crystal  system  theory  remark  Ni 2p3/2 core-level shift with respect to the substrate line [eV]  Ni 2p3/2 XPS shift due to initial-state effects, measured from the substrate's own peak [eV]  final-state relaxation term in BE(Ni 2p3/2) − BE(substrate Ni 2p3/2) [eV]
bare Pnma-NiSi(010) (shortest cell edge along b)  surface Ni atom (bonded to 5 Si, and to Ta of the adsorbate; 0.2 Å below the adsorbate-free surface's top heavy atom) beside reacted TaCl5 (split into Cl3Ta (on Ni and Si) and 2 × Cl (on Si)), surface coverage 0.89 nm⁻²  r²SCAN ΔSCF on r²SCAN+rVV10 geometries  its lab check passed, but had no case like this; the thin slab distorts; the surface is metastable, as it has a lower form; other products may be lower  -0.13  -0.15  0.02